DFT results

* gas-phase dissociative ionization e⁻ + YPhCl2 → YCl2⁺ + Ph + 2 e⁻: B2GP-PLYP-D3(BJ)//ωB97X-D3(BJ) (remark: not checked against measurements) thermochemical threshold at 0 K 10.09 eV
* adsorbate-free Ge(100) with buckled Ge-Ge dimers in a p(2×2) arrangement, Si atom (bonded to 3 H and N) of intact adsorbed SiH3(NiPr2), surface coverage 0.78 nm⁻²: PBEsol ΔSCF on r²SCAN+rVV10 geometries (remark: not checked against measurements) shift in Si 2p3/2 binding energy from that of Si bonded to 3 H and N in SiH3(NiPr2) vapor -0.51 eV
* oxygen interstitial near the heterointerface of an amorphous Al2O3 film on amorphous In3GaZn2O8, 2.7 Å into the amorphous In3GaZn2O8 from interface 1, bonded to 1 In + 1 O + 1 Zn at charge +1, bonded to 2 Ga + 1 In at charge -2, Fermi level at the VBM of amorphous In3GaZn2O8, against O2 molecules: HSE06 hybrid DFT (remark: one site in one model; not converged with the cell's size; not checked against measurements) defect formation energy in charge state -2 4.24 eV
* In-Ga-Zn oxide (amorphous, 2:3:1 metal atomic ratio), O atom (bonded to 1 In and 2 Ga; 2.68 Å from the defect) at an O vacancy (charge +2; the missing O was bonded to 1 In and 2 Ga; nearest metals In at 2.0 Å, Ga at 2.3 Å, Ga at 2.5 Å, Ga at 3.5 Å and Ga at 3.7 Å): r2SCAN meta-GGA (remark: such values missed their lab check; a learned potential made the glass; includes a lasting rearrangement of the glass) nuclear quadrupole coupling constant C_Q of ¹⁷O 3.62 MHz, asymmetry parameter η of the electric field gradient tensor 0.85
* reaction of Si(NH2)F2-N(SiH3)2 (Si3N4 cluster model) with two HF in water to break the Si–N bond, 1 M pre-complexed etchant, +3 explicit H2O, associative route: r²SCAN-D4/SMD//B3LYP-D4 (remark: this method missed its lab check; rough, as its top isn't a saddle; ωB97M-V's Si-N barriers are far below those from measured etch rates) maximum Gibbs energy rise from the reactants or any minimum to a later transition state at 25 °C 32.9 kJ/mol, log10 of the Eyring rate constant per bond (s⁻¹) at 25 °C and 1 M preassociated etchant 7.0
* near-interface N_O in the SiO2/Si3N4 system, 0.3 Å into the amorphous Si3N4 from interface 2, at a site bonded to 2 Si, Fermi level at the VBM of amorphous Si3N4, against N2 molecules and O2 molecules: HSE06 hybrid DFT (remark: one site in one model; not checked against measurements) defect formation energy in charge state +1 4.53 eV, defect formation energy in charge state 0 5.01 eV, defect formation energy in charge state -1 6.48 eV
* AlN, Sc-N pair (Sc_Al–N_i), charge state +1, S = 1, approximately Cs symmetry: DD-PBE0 on HSE06 geometries spin population summed over all Al atoms 0.12 electrons, spin population summed over all N atoms 1.82 electrons, spin population summed over all Sc atoms 0.06 electrons
* amorphous In-Ga oxide (In:Ga = 1:1), O atom (bonded to 3 In; 3.41 Å from the defect) at an O vacancy (charge +2; the missing O was bonded to 3 In and 1 Ga; nearest metals In at 2.1 Å, Ga at 2.2 Å, In at 2.3 Å, In at 2.6 Å and Ga at 3.4 Å): HSE06 on r²SCAN geometries (remark: such values missed their lab check; a learned potential made the glass) nuclear quadrupole coupling constant C_Q of ¹⁷O 5.69 MHz
* H-terminated Si(100)-(2×1) (one H per dimer atom), band of the skeletal bend at N bonded to two C and Si (mixed with the motion of the slab's own bonds; one mode per cell) at the reacting site after the step Si-H* + Hf(NEtMe)4 → Si-NEtMe* + HfH(NEtMe)3, computational cell 1.2 nm² in area: rev-vdW-DF2 (remark: not checked against measurements; the product may have lower forms; less sure, as it couples to atoms that were held) IR intensity per cell with the field normal to the surface 0.6 km/mol
* m-ZrO2, substitutional Ga impurity at the Zr site (Ga_Zr), net spin moment: 2 μB for charge +1, 1 μB for charge 0, metastable defect configuration for charge +1: DD-r²SCAN (remark: the same atoms are lower as another defect; from an extrapolated curve; such values missed their lab check) Franck–Condon energy E_FC in final charge state +1, from the ground-state geometry of initial charge state 0 1.02 eV, dimensionless Huang–Rhys coupling constant S for the defect relaxing in charge state +1 from its charge 0 geometry 26
* TaN (P-62m, hexagonal), Cd diffusion by exchange with a vacancy, substitutional on the Ta site, paired with a Ta vacancy, chemical potentials limited by the elemental phases or spontaneous vacancy formation, competing compounds neglected: PBEsol on r²SCAN geometries (remark: the same calculation in r2SCAN missed its lab check; may not be converged with the cell's size; diffusion in real samples may be far faster) activation energy for diffusion including vacancy formation in the tantalum-rich limit 7.68 eV, activation energy for diffusion including vacancy formation in the nitrogen-rich limit 4.99 eV
* O2(ads) → 2 O(ads) on Ru(0001) covered with 5.9 CO nm⁻², slab area 1.02 × 10⁻¹⁴ cm² per cell: RPBE//rev-vdW-DF2 (remark: any barrier to entering the layer is left out; no saddle, as the path falls straight to the products) barrier along the proposed path, relative to the gas-phase reactant -1.21 eV